Computed values

compound & space group & functional & result \\
\hline
BaCuInF$_7$ & #15 & r²SCAN+U & stabilisation energy of spiral magnetic order with respect to the lowest-energy collinear order 0.0 meV per magnetic atom; angular deviation δθ from collinearity for the nearest twisted spin pair in the magnetic spiral 0.00 deg; spin rotation per unit length along the spiral propagation direction 0 ° per nm \\
hexagonal YMn3O5 & No. 194 & r2SCAN & stabilisation energy of spiral magnetic order with respect to the lowest-energy collinear order 5.3 meV per magnetic atom; spin rotation per unit length along the spiral propagation direction 690 ° per nm; pitch length of the magnetic spiral 5 Å \\
Al2VO4 & Pmmn & r²SCAN+U & stabilisation energy of spiral magnetic order with respect to the lowest-energy collinear order 3.2 meV per magnetic atom; spin rotation per unit length along the spiral propagation direction 234 ° per nm; pitch length of the magnetic spiral 15 Å; angular deviation δθ from collinearity for the nearest twisted spin pair in the magnetic spiral 34 deg \\
ZnCoO2 & P3m1 & r²SCAN+U & stabilisation energy of spiral magnetic order with respect to the lowest-energy collinear order 3.3 meV per magnetic atom; spin rotation per unit length along the spiral propagation direction 816 ° per nm; pitch length of the magnetic spiral 4 Å; angular deviation δθ from collinearity for the nearest twisted spin pair in the magnetic spiral 60 deg \\
MnGaAlTe$_3$Se & #1 & r²SCAN+rVV10 & stabilisation energy of spiral magnetic order with respect to the lowest-energy collinear order 0.0 meV per magnetic atom; relative reduction in the energy cost of a spin twist due to competing magnetic couplings 35 %; angular deviation δθ from collinearity for the nearest twisted spin pair in the magnetic spiral 0.00 deg; spin rotation per unit length along the spiral propagation direction 0 ° per nm \\
monoclinic Ca2 Fe1 Mg1 O12 Si4 & C2 & r²SCAN+U & stabilisation energy of spiral magnetic order with respect to the lowest-energy collinear order 0.0 meV per magnetic atom; angular deviation δθ from collinearity for the nearest twisted spin pair in the magnetic spiral 0.00 deg; spin rotation per unit length along the spiral propagation direction 0 ° per nm \\
MgRu$_2$O$_6$ & #136 & r2SCAN & stabilisation energy of spiral magnetic order with respect to the lowest-energy collinear order 0.0 meV per magnetic atom; relative reduction in the energy cost of a spin twist due to competing magnetic couplings 40 %; angular deviation δθ from collinearity for the nearest twisted spin pair in the magnetic spiral 0.00 deg; spin rotation per unit length along the spiral propagation direction 0 ° per nm \\
Mg9Mn6V5O20 & I-4m2 & r²SCAN+U & stabilisation energy of spiral magnetic order with respect to the lowest-energy collinear order 1.4 meV per magnetic atom; spin rotation per unit length along the spiral propagation direction 194 ° per nm; pitch length of the magnetic spiral 19 Å \\